According to r2SCAN+rVV10, an N atom (in FN; bonded to F, and to Pt of the surface) of reacted NF3 (split into FN (on Pt) and 2 × F (on Pt)) on adsorbate-free Pt(111) (surface coverage 0.94 nm⁻²) (remark: other products may be lower) has a r(N-F) of 1.35 Å, an adsorbate–surface N–Pt bond length of 1.82 Å and a height relative to the topmost heavy atom of the surface before adsorption of 2.0 Å.